Computed values

## dissociative electron ionisation of an isolated Co(SiH3)(CO)2 molecule into Co(SiH3)(CO)⁺, neutral CO and 2 outgoing electrons
PBE0-D3(BJ)//ωB97X-D3(BJ) results
remark: not checked against measurements; a ground state's spin is unsure
thermochemical threshold Eth(0 K): 8.60 eV

## gas-phase dissociative ionization e⁻ + Si(NMe2)3(NEtMe) → Si(NMe2)3 + NEtMe⁺ (rearranged) + 2 e⁻
PBE0-D3(BJ)//ωB97X-D3(BJ) results
remark: not checked against measurements
thermochemical threshold Eth(0 K): 9.26 eV

## gas-phase dissociative ionization e⁻ + n-C6H14 → CH3CHCH2CH2CH2CH3 + H⁺ + 2 e⁻, parent molecule: hexane
B2GP-PLYP-D3(BJ)//ωB97X-D3(BJ) results
remark: this method's mean absolute error is over its lab check's limit
thermochemical threshold Eth(0 K): 17.66 eV

## the gas-phase dissociative electron attachment e⁻ + Ir(allyl)2 → Ir(allyl)⁻ + allyl
PBE0-D3(BJ)//ωB97X-D3(BJ) results
remark: not checked against measurements
thermochemical threshold Eth(0 K): 2.89 eV

## gas-phase dissociative electron attachment e⁻ + MgCl(SMe) → MgCl⁻ + SMe
B2GP-PLYP-D3(BJ)//ωB97X-D3(BJ) results
remark: not checked against measurements
thermochemical threshold Eth(0 K): 1.63 eV

## gas-phase dissociative ionization e⁻ + AlBr3(py) → AlBr2(py) + Br⁺ + 2 e⁻, py: pyridine
ωB97M-V//ωB97X-D3(BJ) results
remark: not checked against measurements
thermochemical threshold Eth(0 K): 16.32 eV

## gas-phase ion-pair formation e⁻ + Hf(MeCp)2(OMe) → Hf(MeCp)2⁺ + OCH3⁻ + e⁻
PBE0-D3(BJ)//ωB97X-D3(BJ) results
remark: not checked against measurements
thermochemical threshold Eth(0 K): 8.62 eV

## gas-phase PF3⁺ formation via e⁻ + Pt(PF3)3 → Pt(PF3)2 + PF3⁺ + 2e⁻
PBE0-D3(BJ)//ωB97X-D3(BJ) results
remark: not checked against measurements
thermochemical threshold Eth(0 K): 12.63 eV

## reaction IrHCl2(g) + e⁻ → IrCl2⁻(g) + H(g)
B2GP-PLYP-D3(BJ)//ωB97X-D3(BJ) results
remark: not checked against measurements
thermochemical threshold Eth(0 K): -0.38 eV

## the gas-phase dissociative ionization e⁻ + IrCp(CO)(NMe3) → IrCp(CO)⁺ + NMe3 + 2 e⁻
r2SCAN-D4//ωB97X-D3(BJ) results
remark: not checked against measurements
thermochemical threshold Eth(0 K): 8.69 eV

## the gas-phase dissociative ionization e⁻ + ZnEt(CF3) → ZnEt⁺ + CF3 + 2 e⁻
PBE0-D3(BJ)//ωB97X-D3(BJ) results
remark: not checked against measurements
thermochemical threshold Eth(0 K): 9.95 eV

## ion-pair production in the gas phase (e + RhF2(NH2) → RhF(NH2)⁺ + F⁻ + e)
CCSD(T)//ωB97X-D3(BJ) results
remark: not checked against measurements; a ground state's spin is unsure
thermochemical threshold Eth(0 K): 9.26 eV

## the gas-phase dissociative ionization e⁻ + CHCl2Br → CCl2Br + H⁺ + 2 e⁻
r2SCAN-D4//ωB97X-D3(BJ) results
thermochemical threshold Eth(0 K): 17.30 eV

## gas-phase dissociative electron attachment e⁻ + c-C4H2F4 → C4HF4 (SMILES FC1(F)[C]=CC1(F)F) + H⁻, parent molecule: 3,3,4,4-tetrafluorocyclobutene
r2SCAN-D4//ωB97X-D3(BJ) results
remark: not checked against measurements
thermochemical threshold Eth(0 K): 4.07 eV

## the gas-phase dissociative ionization e⁻ + GeHI → GeH⁺ + I + 2 e⁻
CCSD(T)//ωB97X-D3(BJ) results
remark: not checked against measurements
thermochemical threshold Eth(0 K): 10.50 eV

## ion-pair production in the gas phase (e + TeH(SH) → Te(SH)⁺ + H⁻ + e)
PBE0-D3(BJ)//ωB97X-D3(BJ) results
remark: not checked against measurements; a ground state's spin is unsure
thermochemical threshold Eth(0 K): 10.41 eV

## reaction RuHF3(g) + e⁻ → RuHF2⁻(g) + F(g)
B2GP-PLYP-D3(BJ)//ωB97X-D3(BJ) results
remark: not checked against measurements; a ground state's spin is unsure
thermochemical threshold Eth(0 K): 1.17 eV

## gas-phase dissociative ionization e⁻ + AsH(tBu) → As(tBu)⁺ (rearranged) + H + 2 e⁻
B2GP-PLYP-D3(BJ)//ωB97X-D3(BJ) results
remark: not checked against measurements
thermochemical threshold Eth(0 K): 10.66 eV

## Cr(OH)(g) + e⁻ → Cr(g) + OH⁻(g)
CCSD(T)//ωB97X-D3(BJ) results
remark: not checked against measurements
thermochemical threshold Eth(0 K): 1.98 eV

## electron-impact polar dissociation of In(NCO) gas to NCO⁻ + In⁺
ωB97M-V//ωB97X-D3(BJ) results
remark: not checked against measurements
thermochemical threshold Eth(0 K): 6.41 eV

## gas-phase ion-pair formation e⁻ + BCl(OMe) → BCl⁻ + OCH3⁺ (rearranged) + e⁻
PBE0-D3(BJ)//ωB97X-D3(BJ) results
remark: not checked against measurements
thermochemical threshold Eth(0 K): 11.52 eV

## gas-phase dissociative electron attachment e⁻ + Nb(OMe)2 → Nb(OMe)⁻ + OCH3
PBE0-D3(BJ)//ωB97X-D3(BJ) results
remark: not checked against measurements
thermochemical threshold Eth(0 K): 4.49 eV

## gas-phase DEA reaction CrO2(OH) + e⁻ → CrO(OH) + O⁻
CCSD(T)//ωB97X-D3(BJ) results
remark: not checked against measurements; some of this molecule's thresholds have a large triples correction; spin-contaminated
thermochemical threshold Eth(0 K): 3.58 eV

## gas-phase ion-pair formation e⁻ + MoMe2 → MoMe⁺ + CH3⁻ + e⁻
r2SCAN-D4//ωB97X-D3(BJ) results
remark: not checked against measurements
thermochemical threshold Eth(0 K): 9.88 eV

## gas-phase ion-pair formation e⁻ + AlMe2(iPr) → AlMe2⁺ + iPr⁻ + e⁻
CCSD(T)//ωB97X-D3(BJ) results
remark: not checked against measurements
thermochemical threshold Eth(0 K): 9.50 eV

## gas-phase dissociative electron attachment e⁻ + SiMe3(OEt) → SiMe2(OEt)⁻ + CH3
B2GP-PLYP-D3(BJ)//ωB97X-D3(BJ) results
remark: not checked against measurements
thermochemical threshold Eth(0 K): 3.02 eV

## the gas-phase dissociative electron attachment e⁻ + WCl3Br → WCl3⁻ + Br
ωB97M-V//ωB97X-D3(BJ) results
remark: not checked against measurements
thermochemical threshold Eth(0 K): 1.26 eV

## gas-phase NH2⁺ formation via e⁻ + AlCl(NH2)2 → AlCl(NH2) + NH2⁺ + 2e⁻
r2SCAN-D4//ωB97X-D3(BJ) results
remark: not checked against measurements
thermochemical threshold Eth(0 K): 15.39 eV

## ion-pair production in the gas phase (e + HfH3(SH) → HfH2(SH)⁺ + H⁻ + e)
PBE0-D3(BJ)//ωB97X-D3(BJ) results
remark: not checked against measurements
thermochemical threshold Eth(0 K): 9.75 eV

## gas-phase dissociative electron attachment e⁻ + Et2S2 → CH3CH2SSCH2⁻ + CH3, parent molecule: diethyl disulfide
PBE0-D3(BJ)//ωB97X-D3(BJ) results
remark: not checked against measurements
thermochemical threshold Eth(0 K): 2.01 eV

## gas-phase OH⁺ formation via e⁻ + ZrCl2(OH)2 → ZrCl2(OH) + OH⁺ + 2e⁻
r2SCAN-D4//ωB97X-D3(BJ) results
remark: not checked against measurements
thermochemical threshold Eth(0 K): 18.28 eV

## gas-phase ion-pair formation e⁻ + MoCl4(NEt2) → MoCl4⁻ + NEt2⁺ (rearranged) + e⁻
PBE0-D3(BJ)//ωB97X-D3(BJ) results
remark: not checked against measurements
thermochemical threshold Eth(0 K): 4.27 eV